DFT results

PBE+D3(BJ) gives Cd1 S1 Se1 Zn1 (#156) (at 6 gigapascals) a volume per atom of 22 A^3/atom.

PBEsol gives Bi2O2Se (I4/mmm) a lowest zone-centre optic mode frequency (negative when imaginary) of 57.80 cm^-1.